Calculated properties

Pm-3m SrHg(100) on Pnma CaH2(011) by r2SCAN+rVV10 (remark: this method failed a lab check: work of separation) → work of separation 0.713 J m⁻²
Fd-3m YRh₂(111) on Fm-3m YSb(100) by r2SCAN+rVV10 → work of separation 2.07 J m⁻², shortest interatomic distance across the interface 2.58 Å, work function difference (YRh₂ minus YSb) -0.695 eV
P6/mmm HfB2(0001) on P4/mmm MnPt(101) by r2SCAN+rVV10 → work of separation 4.41 J m⁻², shortest interatomic distance across the interface 2.61 Å, work function difference (HfB₂ minus MnPt) -0.222 eV
P2/c GdTaO₄(001) on Pnnm OsAs₂(010) by r2SCAN+rVV10 → work of separation 0.534 J m⁻², shortest interatomic distance across the interface 2.20 Å, interface dipole Δ -0.465 eV
P-1 HfZrO₄(110) [baddeleyite (110)] on P4₂/nmc HgI₂(001) by r2SCAN+rVV10 → work of separation 0.383 J m⁻², shortest interatomic distance across the interface 2.84 Å, interface dipole Δ 0.172 eV
F-43m BeTe(110) on R-3c AlF₃(10-14) by r2SCAN+rVV10 → work of separation 0.745 J m⁻², shortest interatomic distance across the interface 1.57 Å, interface dipole Δ -1.12 eV
I4/mmm TiH₂(112) on Fm-3m Cu(110) by r2SCAN+rVV10 → work of separation 2.38 J m⁻², shortest interatomic distance across the interface 1.81 Å, work function difference (TiH₂ minus Cu) -1.35 eV
Ia-3 Gd2O3(110) on Fm-3m Cs2ZrCl6(110) by r2SCAN+rVV10 → work of separation 0.312 J m⁻², shortest interatomic distance across the interface 2.76 Å, interface dipole Δ -0.633 eV
Fm-3m LaS(100) on P63/mmc BN(0001) by r2SCAN+rVV10 (remark: this method failed a lab check: work of separation) → work of separation 0.392 J m⁻²
Fm-3m HfO₂(110) on Fd-3m Gd₂Sn₂O₇(110) by r2SCAN+rVV10 → work of separation 1.90 J m⁻², shortest interatomic distance across the interface 1.96 Å, interface dipole Δ 0.181 eV
Fm-3m Li₂O(111) on I-42d CuInSe₂(101) by r2SCAN+rVV10 → work of separation 0.367 J m⁻², shortest interatomic distance across the interface 1.90 Å, interface dipole Δ -1.93 eV
Fm-3m NaH(100) on Pna2₁ MgGeN₂(100) by r2SCAN+rVV10 → work of separation 1.16 J m⁻², shortest interatomic distance across the interface 1.61 Å, interface dipole Δ -2.52 eV